1. Mn₂CoAl in F4̄3m, cubic: LDA (remark: doubtful) largest spin moment on one atom 2.747 μB